Computed values

* Cu1 P4 Pd3 Sr2 (space group P4̄m2, #115): DFT (r2SCAN) volume 17.9 Å³ per atom
* Au1 Os1 Sc2 (space group P4/mmm, #123): hybrid DFT (HSE06) volume 17.9 Å³ per atom